{"compound": "non-crystalline In–Ga–Zn oxide with [In]:[Ga]:[Zn] = 1:3:6", "system": "In atom (with a share of the trapped electrons; neighbours O at 2.12, 2.42 and 2.55 Å; H at 1.90 Å; nearest metal Ga at 2.74 Å; 1.69 Å from the defect) at an O vacancy with one H 2.4 Å away (charge -1; as H on metal; the missing O was bonded to 2 In, 1 Ga and 1 Zn; the metals nearest to the vacant site are In at 1.7 Å, Ga at 1.9 Å, Zn at 2.3 Å, In at 2.6 Å and Zn at 3.4 Å)", "method": "LAK on r2SCAN geometries", "remark": "such values missed their lab check, which had only other elements; a learned potential made the glass; it may ionize in a larger cell; metals trap two of the electrons, and in HSE06 such forms are almost never as stable as charge +1; the sign means little, as η is near 1", "quadrupole coupling C_Q of ¹¹⁵In [MHz]": -344, "field-gradient asymmetry η": 0.90}
{"compound": "a-InGaZnO₄ at a low density of 5.53 g/cm³", "system": "In atom (bonded to 5 O; 3.81 Å from the defect) at an O vacancy (charge 0; the missing O was bonded to 2 In and 2 Ga; nearest metals Ga at 1.8 Å, In at 1.9 Å, Ga at 2.4 Å, In at 2.6 Å and Ga at 3.4 Å)", "method": "LAK on r2SCAN geometries", "remark": "such values missed their lab check, which had only other elements; a learned potential made the glass", "quadrupole coupling C_Q of ¹¹⁵In [MHz]": -220}
{"compound": "non-crystalline In–Ga–Zn oxide with [In]:[Ga]:[Zn] = 3:1:1", "system": "In atom (bonded to 6 O; 3.65 Å from the defect) at an O vacancy holding two H (charge 0; as two H on metals; the missing O was bonded to 2 In and 1 Ga; nearest metals In at 1.8 Å, Ga at 2.0 Å, In at 2.9 Å, Zn at 3.1 Å and In at 3.3 Å)", "method": "HSE06 on r2SCAN geometries", "remark": "such values missed their lab check, which had only other elements; a learned potential made the glass; includes a lasting rearrangement of the glass", "quadrupole coupling C_Q of ¹¹⁵In [MHz]": 155}
{"compound": "non-crystalline In-Ga oxide of metal composition In:Ga = 3:1", "system": "In atom (bonded to 5 O; 3.64 Å from the defect) at an O vacancy holding two H (charge +2; as one H on metal and a hydroxyl; the missing O was bonded to 2 In and 2 Ga; nearest metals Ga at 1.8 Å, In at 2.4 Å, Ga at 2.4 Å, In at 2.4 Å and Ga at 3.4 Å)", "method": "LAK on r2SCAN geometries", "remark": "such values missed their lab check, which had only other elements; a learned potential made the glass", "quadrupole coupling C_Q of ¹¹⁵In [MHz]": 155}
{"compound": "non-crystalline In–Ga–Zn oxide with [In]:[Ga]:[Zn] = 1:2:1", "system": "In atom (with a share of the trapped electrons; neighbours O at 2.12 and 2.40 Å; nearest metal Zn at 3.06 Å; 2.96 Å from the defect) at interstitial H (charge -1; as a hydroxyl; nearest metals Ga at 2.4 Å, Zn at 2.6 Å, In at 3.0 Å, Ga at 3.1 Å and Ga at 3.5 Å)", "method": "LAK on r2SCAN geometries", "remark": "such values missed their lab check, which had only other elements; a learned potential made the glass; it may ionize in a larger cell; metals trap two of the electrons, and in HSE06 such forms are almost never as stable as charge +1", "quadrupole coupling C_Q of ¹¹⁵In [MHz]": -397, "field-gradient asymmetry η": 0.54}
{"compound": "non-crystalline In–Ga–Zn oxide with [In]:[Ga]:[Zn] = 2:1:1", "system": "In atom (neighbours O at 2.06, 2.11, 2.14 and 2.24 Å; H at 1.81 Å; nearest metal Ga at 3.05 Å; 1.81 Å from the defect) at an O vacancy holding one H (charge +1; as H on metal; the missing O was bonded to 3 In; nearest metals In at 1.9 Å, In at 2.1 Å, In at 2.3 Å, In at 3.1 Å and Ga at 3.3 Å)", "method": "LAK on r2SCAN geometries", "remark": "such values missed their lab check, which had only other elements; a learned potential made the glass", "quadrupole coupling C_Q of ¹¹⁵In [MHz]": 363, "field-gradient asymmetry η": 0.50}
{"compound": "non-crystalline In-Ga oxide of metal composition In:Ga = 1:2", "system": "In atom (bonded to 6 O; to 5 O without the defect; 3.96 Å from the defect) at interstitial H (charge -1; as H on metal; nearest metals Ga at 1.6 Å, Ga at 2.2 Å, Ga at 2.6 Å, In at 2.8 Å and Ga at 3.1 Å)", "method": "LAK on r2SCAN geometries", "remark": "such values missed their lab check, which had only other elements; a learned potential made the glass; usually not the lowest form at this charge", "quadrupole coupling C_Q of ¹¹⁵In [MHz]": -242}
{"compound": "non-crystalline In–Ga–Zn oxide with [In]:[Ga]:[Zn] = 3:2:1", "system": "In atom (bonded to 5 O; to 4 O without the defect; 3.42 Å from the defect) at an O vacancy (charge +2; the missing O was bonded to 2 In, 1 Ga and 1 Zn; nearest metals Ga at 2.0 Å, In at 2.1 Å, Zn at 2.2 Å, In at 2.2 Å and In at 3.4 Å)", "method": "HSE06 on r2SCAN geometries", "remark": "such values missed their lab check, which had only other elements; a learned potential made the glass; the sign means little, as η is near 1", "quadrupole coupling C_Q of ¹¹⁵In [MHz]": -320}
{"compound": "non-crystalline In-Zn oxide of metal composition In:Zn = 1:3", "system": "In atom (bonded to 5 O; to 6 O without the defect; 2.73 Å from the defect) at an O vacancy (charge +2; the missing O was bonded to 3 In and 1 Zn; nearest metals In at 2.0 Å, Zn at 2.3 Å, In at 2.4 Å, In at 2.7 Å and In at 3.5 Å)", "method": "LAK on r2SCAN geometries", "remark": "such values missed their lab check, which had only other elements; a learned potential made the glass; includes a lasting rearrangement of the glass; the sign means little, as η is near 1", "quadrupole coupling C_Q of ¹¹⁵In [MHz]": 177}
{"compound": "non-crystalline In-Zn oxide of metal composition In:Zn = 5:1", "system": "In atom (bonded to 6 O; 2.61 Å from the defect) at interstitial H (charge +1; as a hydroxyl; nearest metals In at 2.6 Å, In at 2.7 Å, In at 2.8 Å, In at 2.9 Å and In at 3.0 Å)", "method": "HSE06 on r2SCAN geometries", "remark": "such values missed their lab check, which had only other elements; a learned potential made the glass", "quadrupole coupling C_Q of ¹¹⁵In [MHz]": 256}
{"compound": "non-crystalline In–Ga–Zn oxide with [In]:[Ga]:[Zn] = 4:1:1", "system": "In atom (bonded to 5 O; to 6 O without the defect; 2.00 Å from the defect) at an O vacancy (charge +2; the missing O was bonded to 4 In; nearest metals In at 2.0 Å, In at 2.6 Å, In at 2.6 Å, In at 2.7 Å and In at 3.6 Å)", "method": "LAK on r2SCAN geometries", "remark": "such values missed their lab check, which had only other elements; a learned potential made the glass; includes a lasting rearrangement of the glass", "quadrupole coupling C_Q of ¹¹⁵In [MHz]": -240}
{"compound": "non-crystalline In-Zn oxide of metal composition In:Zn = 1:2", "system": "In atom (bonded to 5 O; to 6 O without the defect; 2.28 Å from the defect) at an O vacancy holding one H (charge -1; as H on metal; the missing O was bonded to 1 In and 3 Zn; nearest metals Zn at 1.9 Å, Zn at 2.1 Å, In at 2.3 Å, Zn at 2.4 Å and Zn at 2.8 Å)", "method": "LAK on r2SCAN geometries", "remark": "such values missed their lab check, which had only other elements; a learned potential made the glass; it may ionize in a larger cell; metals trap two of the electrons, and in HSE06 such forms are almost never as stable as charge +1", "quadrupole coupling C_Q of ¹¹⁵In [MHz]": 311}
{"compound": "non-crystalline In–Ga–Zn oxide with [In]:[Ga]:[Zn] = 5:1:6", "system": "In atom (bonded to 5 O and 1 H; to 5 O without the defect; 1.87 Å from the defect) at interstitial H (charge -1; as H on metal; nearest metals Zn at 1.7 Å, In at 1.9 Å, Zn at 2.2 Å, Zn at 3.3 Å and Zn at 3.3 Å)", "method": "r²SCAN", "remark": "such values missed their lab check, which had only other elements; a learned potential made the glass; usually not the lowest form at this charge", "quadrupole coupling C_Q of ¹¹⁵In [MHz]": 265, "field-gradient asymmetry η": 0.58}
{"compound": "non-crystalline In-Zn oxide of metal composition In:Zn = 1:5", "system": "In atom (bonded to 5 O; to 6 O without the defect; 2.42 Å from the defect) at an O vacancy (charge +2; the missing O was bonded to 2 In and 2 Zn; nearest metals Zn at 2.3 Å, Zn at 2.4 Å, In at 2.4 Å, In at 2.7 Å and Zn at 2.9 Å)", "method": "LAK on r2SCAN geometries", "remark": "such values missed their lab check, which had only other elements; a learned potential made the glass", "quadrupole coupling C_Q of ¹¹⁵In [MHz]": 174}
{"compound": "non-crystalline In–Ga–Zn oxide with [In]:[Ga]:[Zn] = 5:1:3", "system": "In atom (bonded to 6 O at 2.10 to 2.42 Å), defect-free, quenched sample 5", "method": "LAK on r2SCAN geometries", "remark": "such values missed their lab check, which had only other elements; a learned potential made the glass", "quadrupole coupling C_Q of ¹¹⁵In [MHz]": -164}
{"compound": "non-crystalline In-Zn oxide of metal composition In:Zn = 2:1", "system": "In atom (bonded to 6 O; 2.62 Å from the defect) at an O vacancy (charge +2; the missing O was bonded to 4 In; nearest metals In at 2.1 Å, In at 2.3 Å, In at 2.5 Å, In at 2.6 Å and In at 3.3 Å)", "method": "HSE06 on r2SCAN geometries", "remark": "such values missed their lab check, which had only other elements; a learned potential made the glass", "quadrupole coupling C_Q of ¹¹⁵In [MHz]": -223}
{"compound": "non-crystalline In–Ga–Zn oxide with [In]:[Ga]:[Zn] = 1:1:2", "system": "In atom (bonded to 5 O; to 6 O without the defect; 2.02 Å from the defect) at an O vacancy with one H 2.4 Å away (charge -1; as H on metal; the missing O was bonded to 1 In, 1 Ga and 2 Zn; the metals nearest to the vacant site are Zn at 1.5 Å, Zn at 1.6 Å, In at 2.0 Å, Ga at 3.0 Å and Ga at 3.6 Å)", "method": "LAK on r2SCAN geometries", "remark": "such values missed their lab check, which had only other elements; a learned potential made the glass; it may ionize in a larger cell; metals trap two of the electrons, and in HSE06 such forms are almost never as stable as charge +1; includes a lasting rearrangement of the glass", "quadrupole coupling C_Q of ¹¹⁵In [MHz]": -312}
{"compound": "non-crystalline In-Ga oxide of metal composition In:Ga = 1:1", "system": "In atom (bonded to 5 O; 3.00 Å from the defect) at an O vacancy holding two H (charge +2; as one H on metal and a hydroxyl; the missing O was bonded to 2 In and 1 Ga; nearest metals Ga at 1.8 Å, In at 2.3 Å, In at 2.9 Å, In at 3.7 Å and Ga at 3.7 Å)", "method": "LAK on r2SCAN geometries", "remark": "such values missed their lab check, which had only other elements; a learned potential made the glass", "quadrupole coupling C_Q of ¹¹⁵In [MHz]": -190}
{"compound": "non-crystalline In–Ga–Zn oxide with [In]:[Ga]:[Zn] = 2:3:1", "system": "In atom (bonded to 6 O at 2.08 to 2.54 Å), defect-free, quenched sample 7", "method": "LAK on r2SCAN geometries", "remark": "such values missed their lab check, which had only other elements; a learned potential made the glass", "quadrupole coupling C_Q of ¹¹⁵In [MHz]": 287}
{"compound": "non-crystalline In-Ga oxide of metal composition In:Ga = 2:1", "system": "In atom (bonded to 6 O at 2.06 to 2.36 Å), defect-free, quenched sample 3", "method": "r2SCAN with semicore states", "remark": "such values missed their lab check, which had only other elements; a learned potential made the glass", "quadrupole coupling C_Q of ¹¹⁵In [MHz]": 338}
{"compound": "amorphous In₂O₃ (a-In₂O₃)", "system": "In atom (bonded to 5 O; 2.48 Å from the defect) at an O vacancy holding one H (charge +1; as H on metal; the missing O was bonded to 4 In; nearest metals In at 2.1 Å, In at 2.1 Å, In at 2.4 Å, In at 2.5 Å and In at 3.5 Å)", "method": "r²SCAN", "remark": "such values missed their lab check, which had only other elements; a learned potential made the glass; the sign means little, as η is near 1", "quadrupole coupling C_Q of ¹¹⁵In [MHz]": -167, "field-gradient asymmetry η": 0.98}
{"compound": "non-crystalline In–Ga–Zn oxide with [In]:[Ga]:[Zn] = 2:1:3", "system": "In atom (bonded to 5 O; to 6 O without the defect; 2.56 Å from the defect) at an O vacancy (charge 0; the missing O was bonded to 2 In and 1 Zn; nearest metals In at 2.0 Å, Zn at 2.3 Å, In at 2.6 Å, Zn at 2.6 Å and In at 3.0 Å)", "method": "r²SCAN", "remark": "such values missed their lab check, which had only other elements; a learned potential made the glass; it may ionize in a larger cell", "quadrupole coupling C_Q of ¹¹⁵In [MHz]": 270, "field-gradient asymmetry η": 0.62}
{"compound": "non-crystalline In–Ga–Zn oxide with [In]:[Ga]:[Zn] = 10:1:1", "system": "In atom (bonded to 5 O at 2.02 to 2.27 Å), defect-free, quenched sample 6", "method": "LAK on r2SCAN geometries", "remark": "such values missed their lab check, which had only other elements; a learned potential made the glass", "quadrupole coupling C_Q of ¹¹⁵In [MHz]": -105}
{"compound": "amorphous In-Ga-Zn oxide (In:Ga:Zn = 3:1:2)", "system": "In atom (neighbours O at 2.04, 2.08, 2.18, 2.22 and 2.28 Å; nearest metal Zn at 3.14 Å; 2.27 Å from the defect) at an O vacancy (charge +2; the missing O was bonded to 4 In; nearest metals In at 2.3 Å, In at 2.4 Å, In at 2.5 Å, In at 2.6 Å and Ga at 3.5 Å)", "method": "r²SCAN", "remark": "such values missed their lab check, which had only other elements; a learned potential made the glass", "quadrupole coupling C_Q of ¹¹⁵In [MHz]": 315, "field-gradient asymmetry η": 0.68}
{"compound": "non-crystalline In-Zn oxide of metal composition In:Zn = 1:1", "system": "In atom (bonded to 6 O; 3.91 Å from the defect) at an O vacancy with one H 2.3 Å away (charge -1; as H on metal; the missing O was bonded to 1 In and 3 Zn; the metals nearest to the vacant site are In at 1.9 Å, Zn at 2.0 Å, Zn at 2.2 Å, Zn at 2.2 Å and In at 3.0 Å)", "method": "HSE06 on r2SCAN geometries", "remark": "such values missed their lab check, which had only other elements; a learned potential made the glass; it may ionize in a larger cell; metals trap two of the electrons, and in HSE06 such forms are almost never as stable as charge +1", "quadrupole coupling C_Q of ¹¹⁵In [MHz]": 175}